GGA-PBEsol run on Mg5HfAg4 intermetallic in P4/mmm (remark: without LO-TO splitting) finished: highest optical phonon frequency at Γ = 246 cm⁻¹
PET-MAD-S 1.6 (machine-learned potential) run on Pd4AuIn intermetallic in C2/m (remark: without LO-TO splitting) finished: highest optical phonon frequency at Γ = 189 cm⁻¹
GGA-PBEsol run on ordered Ta0.5Nb0.5P in Pc (remark: without LO-TO splitting) finished: highest optical phonon frequency at Γ = 416 cm⁻¹
GGA-PBEsol run on Mg2Ga2Al3 intermetallic in C2/m (remark: without LO-TO splitting) finished: highest optical phonon frequency at Γ = 319 cm⁻¹
GGA-PBEsol run on magnesium iridium phosphide MgIrP in P21/c (remark: without LO-TO splitting) finished: highest optical phonon frequency at Γ = 478 cm⁻¹
PET-OMat-S+D3(BJ) (machine-learned potential) run on MgCd4S3Te2 in I-4m2 (remark: without LO-TO splitting) finished: highest optical phonon frequency at Γ = 308 cm⁻¹
MACE-MPA-0 (machine-learned potential) run on magnesium beryllium tin arsenide MgBeSn2As4 in I-4 (remark: without LO-TO splitting) finished: highest optical phonon frequency at Γ = 480 cm⁻¹
GGA-PBEsol run on calcium yttrium silver sulfide CaYAgS3 in P21/m (remark: without LO-TO splitting) finished: highest optical phonon frequency at Γ = 299 cm⁻¹
GGA-PBEsol run on Zr5In intermetallic in Cmmm (remark: without LO-TO splitting) finished: highest optical phonon frequency at Γ = 185 cm⁻¹
PET-OMat-S (machine-learned potential) run on Ti4VIr3 in I4/mmm (remark: without LO-TO splitting) finished: highest optical phonon frequency at Γ = 331 cm⁻¹
GGA-PBEsol run on MgAgSn in I4/mmm (remark: without LO-TO splitting) finished: highest optical phonon frequency at Γ = 217 cm⁻¹
GGA-PBEsol run on scandium platinum silicide ScPt2Si2 in P4/nmm (remark: without LO-TO splitting) finished: highest optical phonon frequency at Γ = 460 cm⁻¹